First-principles data

At the DFT (r2SCAN) level, Na7Co4O12 (space group No. 5) shows a density of 4.20 g/cm³, an energy above competing phases of 41 meV/atom, a cohesive energy of 4.02 eV/atom and a states at Fermi level of 0.18 per eV per atom.
At the DFT (r2SCAN) level, Eu2UP3 (space group No. 71) shows a density of 7.07 g/cm³, an energy above competing phases of 2 meV/atom, a cohesive energy of 4.75 eV/atom and a states at Fermi level of 1.32 per eV per atom.